formula, symmetry, system, method, remark, result
"second transition state in the aqueous oxidation of the Si-H bond of SiH-H on an edge of a ten-atom cage cut from silicon and capped with H, as on a (100) face (a cluster model of silicon) by HO2⁻", -, "3 further explicit waters, etchant at 1 mol/L, multistep oxidation; at this point: H-O forms, Si-H breaks, O-O breaks and H transfer", ωB97M-V/SMD//B3LYP-D4, "probably too high, as this functional overestimates saddles with a long O-O bond", Wiberg bond order between the central Si and the leaving H 0.52; IAO charge on the central Si atom 0.56 e; IAO charge on the leaving H -0.16 e
amorphous SiO2 surface bearing 4.1 OH groups per nm², -, "(2,4-dimethylpentadienyl)(ethylcyclopentadienyl)ruthenium adsorbed on a full inhibitor layer of trimethoxy(propyl)silane (bound by Si(nPr)(OMe)3 + H* → SiC5H13O2* + CH4O; 2.8 per nm²), less one molecule per cell,, 1.45 nm² cell", transition-state theory on rev-vdW-DF2//r2SCAN+rVV10, not checked against measurements; one patch of a glass that a learned potential made; the slab has a lower form; with estimated vibrations, activation energy of non-dissociative desorption at 250 °C (Arrhenius) 0.71 eV; base-10 logarithm of the rate constant for desorption of the intact molecule in s⁻¹ at 150 °C 10.5; base-10 logarithm of the rate constant for desorption of the intact molecule in s⁻¹ at 250 °C 12.1
rutile-type TiO2 with 2 substitutional Al on the Ti sublattice and 1 vacancy on the O sublattice per 16-formula-unit cell, -, "lowest arrangement found, (100) film clamped to the lattice of RuO2, space group P1, the ideal rutile cell's axes, single domain at 0 K and fixed strain", GGA-PBEsol, "the same calculation in r2SCAN+rVV10 missed its lab check; the rutile cell can't hold a distortion that may lower it; the cell is polar, so this may be a frozen ferroelectric's response; undoped rutile TiO2 comes out much too soft", isotropic average of the static dielectric tensor 82.8; static relative permittivity along the film normal 73.9; static dielectric constant along a 73.6; static dielectric tensor component ε_bb 71.4; static permittivity parallel to the c axis 103
a-HfO2, -, "reaction Hf-O + CH3OH → Hf-OCH3 + H-O of one molecule with one Hf-O bond, at one 2.17 Å bond picked as typical, with the attacked Hf bonded to 7 O, and the leaving O to 4 Hf at angles of 101°, 106° and 130° to the bond", r2SCAN on r2SCAN+rVV10 geometries, "barely checked against measurements; a learned potential made the glass; other bonds change too; probably about 0.2 eV too low, to judge by coupled cluster on molecules; the search is unsure in glasses with a metal; the attacked bond doesn't fully break; a higher saddle may lie on the way", activation energy E_a from the lowest-energy pre-reaction state at the bond 1.04 eV
the reaction Ru(dmbd)(CO)3* → Ru(CO)3* + dmbd* on Ru(0001) precovered with 7.5 O per nm², -, "1.59 nm² cell, dmbd: 2,3-dimethylbutadiene", harmonic transition-state theory on rev-vdW-DF2, "this method missed its lab check on clean surfaces' barriers; a lower path may have been missed; only an estimate, as no saddle converged; may be too fast, as any rise to the separated fragments isn't counted", "log10 of the reactive sticking probability at 300 °C, assuming no blocking by the layer -0.1"
"substrate-free ultrathin film of anatase-type TiO2 (parent space group I41/amd, (100) orientation, 9 cation layers)", -, bare, r2SCAN+rVV10, not checked against measurements, "separation of cation layers 1 and 2 (layer 1 outermost, mean of the two faces) 1.638 Å; separation of cation layers 2 and 3 (layer 1 outermost, mean of the two faces) 2.073 Å; separation of cation layers 3 and 4 (layer 1 outermost, mean of the two faces) 1.798 Å; separation of cation layers 4 and 5 (layer 1 outermost, mean of the two faces) 1.918 Å"
gas-phase dissociative electron attachment e⁻ + GaMe(vinyl) → GaMe + C2H3⁻, -, -, PBE0-D3(BJ)//ωB97X-D3(BJ), not checked against measurements, thermochemical threshold at 0 K 1.26 eV
"a stack of MoSe2, MoSe2 and WSe2 (bottom to top) in AbA BaB AbA stacking", -, "sites lettered from the bottom, anions in capitals, strained to a common lattice", r2SCAN+rVV10, not checked against measurements, transferred electron density Δn from layer 1 (lower) to layer 2 (upper) -0.10 ×10¹² cm⁻²; transferred electron density Δn from layer 2 (lower) to layer 3 (upper) -0.96 ×10¹² cm⁻²
fourth transition state in the aqueous cleavage of the Ge-O bond of Ge(OH)3-OSi(OH)3 (a cluster model of SiGe's oxide) by water, -, "3 further explicit waters, in pure water, associative path; at this point: Ge-O breaks", B3LYP-D4/C-PCM, the vibrations don't confirm a saddle, Ge(central)–O(leaving) bond length 2.565 Å
gas-phase reaction MoH2Cp2 + SiF(OSiH3)3 → MoHCp2F + SiH(OSiH3)3, -, second reactant: a molecular model of a fluoride; surface modeled: silica, ωB97M-V//ωB97X-D3(BJ), not checked against measurements, ΔH‡(298 K) relative to separated reactants on the singlet surface 173.2 kJ/mol
"Si(100)-(2×1) with two H per dimer, one on each dimer atom", -, "reaction Si-H* + Ru(EtCp)(dmpd) → Si-Ru(dmpd)* + EtCpH (with further changes of bonds; Ru(EtCp)(dmpd) = (2,4-dimethylpentadienyl)(ethylcyclopentadienyl)ruthenium), 1.18 nm² cell, gas at 10 Pa", transition-state theory on HSE06-D3(BJ)//r2SCAN+rVV10, r2SCAN+rVV10 missed its lab check on sticking probabilities; a lower path may exist; crowded by its periodic images; other bonds change too; the saddle covers only part of the step; with estimated vibrations, "log10 of the site-normalized net reaction rate in s⁻¹ at 150 °C, with competing channels neglected -12.5; log10 of the site-normalized net reaction rate in s⁻¹ at 250 °C, with competing channels neglected -10.2; log10 of the site-normalized net reaction rate in s⁻¹ at 350 °C, with competing channels neglected -8.7; log10 of the site-normalized net reaction rate in s⁻¹ at 450 °C, with competing channels neglected -7.5"
gaseous WBr, -, name: tungsten monobromide, ωB97M-V//ωB97X-D3(BJ), a ground state's spin is unsure, proportion of W 6s character in the extra electron's orbital in the optimised anion structure 80 %; contribution from outside the free atoms' occupied shells to the extra electron's orbital in the optimised anion 12 %; RMS radius of the excess-electron orbital in the relaxed anion 2.4 Å
removal of one neutral hydrogen atom from gaseous HN3⁻ to leave NNN⁻, -, parent molecule: hydrazoic acid, ωB97M-V//ωB97X-D3(BJ), not checked against measurements; the ion is at best metastable, E_diss at 0 K 1.21 eV
diamond-cubic germanium, #227, "substitutional manganese atom, net spin 4 μB at charge -1 and 5 μB at charge -2", r²SCAN, "the carrier changes its orbital on the way; such barriers missed their lab check, and real ones can be far lower", "classical activation energy for electron capture at charge -1, from the CC diagram 0.01 eV; nonradiative electron capture barrier in the Marcus approximation, charge state -1 before capture 0.01 eV; Marcus barrier for valence-band hole capture by the -2 charge state 0.70 eV"
clean RuAl(110) surface, -, "C atom (bonded to 3 H and C; C-C 1.53 Å; one of 2 alike) of intact adsorbed GaEt3, coverage 1.00 per nm²", RPBE ΔSCF on r2SCAN+rVV10 geometries, "not checked against measurements; partly dissociated, with a bond stretched by over 18%; at best metastable, as a reacted form is lower", "binding-energy shift of the C 1s photoemission line, vacuum-referenced by adding the adsorbate-free surface's work function, relative to C attached to 3 H and one C in gas-phase GaEt3 -1.11 eV"
cubic diamond (carbon), -, "vacancy–vacancy complex (v_C–v_C), charge +1, spin 1/2, about Cs symmetry, nucleus: C with 3 C at 1.49 to 1.51 Å, 2.64 Å from the atom with the most spin", HSE, may be spin-contaminated, A_iso(¹³C) -101 MHz; axial component b of the carbon-13 hyperfine tensor (A∥ = a + 2b) -33.9 MHz; Voronoi spin population of the atom -0.339 electrons; s-projected spin magnetization within the atom's PAW sphere -0.021 electrons; atomic p spin population ρ_p (PAW sphere) -0.194 electrons
clean Mo(110), -, "ordered monolayer of the alkyne C14H26 (R-C≡CH → RCC* + ½ H2, R = dodecyl), 3.58 molecules per nm², 1 per cell", r2SCAN+rVV10 on rev-vdW-DF2 geometries, this kind of calculation missed its lab check; such changes were mostly too negative, change in work function after coating (Δφ) -0.89 eV
amorphous In-Ga-Zn oxide (In:Ga:Zn = 5:1:3), -, metal atom (of those within 4 Å) whose 1s level changes most at interstitial H (charge +1), r2SCAN ΔSCF, "not checked against measurements; a learned potential made the glass; without the cell's charged background, about 0.2 eV higher per unit of positive charge; some sites include a lasting rearrangement of the glass", "In 3d BE shift vs. the defect-free film's In mean (average of 8 In sites) 0.28 eV; minimum In 3d core-level binding-energy shift over 8 In sites (relative to the In mean in the defect-free film) -0.13 eV; highest indium 3d binding-energy shift among the 8 sites occupied by indium, with that element's mean in the defect-free film taken as zero 0.78 eV; In 3d XPS binding-energy shift from the element's average in the defect-free film (mean over the 5 sites 5-fold coordinated by O) 0.31 eV; In 3d XPS binding-energy shift from the element's average in the defect-free film (mean over the 3 sites 6-fold coordinated by O) 0.22 eV"
antipolar orthorhombic (Pbca) ZrO2 with Cd on 9.38% of the cation sites and compensating vacancies on 4.69% of the O sites, -, "stress-free, one quasi-random Zr29Cd3O61 cell", r2SCAN+rVV10, -, average Bader charge of Cd 1.33 e; average Bader charge of Zr 2.68 e; average Bader charge of O -1.34 e
gas-phase ion-pair formation e⁻ + AuMe(N2) → AuMe⁻ + N2⁺ + e⁻, -, -, PBE0-D3(BJ)//ωB97X-D3(BJ), not checked against measurements, thermochemical threshold at 0 K 15.78 eV
Ge–O bond cleavage in GeF3-OGe(OH)3 (a cluster model of GeO2) by HF together with H3O⁺ in aqueous solution, -, "3 further explicit waters, etchant at 1 mol/L, its parts already together, associative path", r2SCAN-D4/SMD//B3LYP-D4, this method missed its lab check, Δ‡G at 25 °C (greatest increase from the reactants or any preceding local minimum) 39.3 kJ/mol; log10 of the pseudo-first-order Eyring rate constant per bond in s⁻¹ at 25 °C and 1 mol/L preassociated etchant 5.9
magnesium aluminum oxide spinel, -, aluminum-site boron, HSE, this charge state isn't settled, "distance between B and its nearest neighbor O in the 0 charge state 1.39 Å; Δr(B) from the lattice site, q = 0 0.89 Å; distance between B and its nearest neighbor O in the -2 charge state 1.38 Å; Δr(B) from the lattice site, q = -2 1.27 Å"
amorphous silicon oxycarbide with 9% C and no H (modelled as Si42C10O64), -, "one NO molecule, at one cell's lowest site, centred 3.09 Å from the nearest atom of the undisturbed glass, closest contact N to O 2.87 Å", PBE0-D3(BJ) on r2SCAN+rVV10 geometries, not checked against measurements; the glass is a bond-switching model; the search can miss sites where the gas takes an electron or reacts, "E_sol (vs. free gas, < 0 if bound) -0.30 eV"
amorphous InGaZnO4, -, "O atom (bonded to 2 In and 1 Ga at 1.79 to 2.18 Å), defect-free, quenched sample 7", LAK on r2SCAN geometries, such values missed their lab check; a learned potential made the glass, C_Q(¹⁷O) 3.35 MHz
gas-phase reaction GaH2(OtBu) → GaH(OtBu) + H, -, -, PBE0-D3(BJ), -, "length of the Ga-H bond to the dissociating ligand before dissociation 1.549 Å; total Wiberg-Mayer bond index to the leaving ligand 0.91; relaxed force constant of the cleaved bond, before cleavage 230 N/m; q_Bader(LG), reactant (LG = leaving group) -0.38 e; unrelaxed electronic dissociation energy 332 kJ/mol"
the reaction HMe-amd* → Me-amd* + H* on Ni/Si-terminated NiSi(111), -, "HMe-amd: N,N'-dimethylacetamidine, Me-amd: N,N'-dimethylacetamidinate", rev-vdW-DF2, not checked against measurements, reaction energy with each species adsorbed separately -0.32 eV
process ReS2(g) + e⁻ → ReS(g) + S⁺(g) + 2e⁻, -, -, r2SCAN-D4//ωB97X-D3(BJ), not checked against measurements; a ground state's spin is unsure, thermochemical threshold at 0 K 15.66 eV
Ga vacancy near the pseudomorphic Al0.5Ga0.5N/GaN(0001) interface, -, "6.0 Å into the Al0.5Ga0.5N from interface 2, the N face, (000-1), of GaN against Al0.5Ga0.5N, at a site bonded to 4 N", HSE, one site in one model; this method missed its lab check, "one third of the trace of the 14N hyperfine tensor A, atom with the most spin, charge state 0 10.3 MHz"
single gas-phase pair of neutral C and N atoms, -, "lowest electronic state found, relative to the separate atoms", scalar-relativistic PBE0, not checked against measurements, E_int at R = 0.05 Å 8781.3 eV; E_int at R = 0.07 Å 5635.4 eV; E_int at R = 0.1 Å 3401.1 eV; E_int at R = 0.125 Å 2410.7 eV; E_int at R = 0.15 Å 1778.0 eV; E_int at R = 0.2 Å 1043.9 eV
the gas-phase dissociative electron attachment e⁻ + SiBr(OMe) → Si(OMe) + Br⁻, -, -, B2GP-PLYP-D3(BJ)//ωB97X-D3(BJ), not checked against measurements, thermochemical threshold at 0 K 0.68 eV
β-phase Ga2O3 (C2/m) doped on Ga sites to Hf/(Hf + Ga) = 2.5 at.% (9.5×10²⁰ Hf atoms/cm³), -, "periodic array of neutral dopants, site beside 6 O, at the undoped r2SCAN lattice, no spin-orbit coupling", r²SCAN, not checked against measurements, ratio of free-electron concentration to dopant concentration 1
formation of [In(H2NSO3)(H2O)5]²⁺ from [In(H2O)6]³⁺ and H2NSO3⁻ in aqueous solution with release of H2O, -, "ligand, in any protonation state: sulfamate", DLPNO-CCSD(T)/CBS//B3LYP-D4 plus ωB97M-V/SMD solvation with no outer waters, the same calculation in ωB97M-V/SMD missed its lab check; the method's mean absolute error on like measurements is 9.5 log units, log K for binding at 25 °C 4.0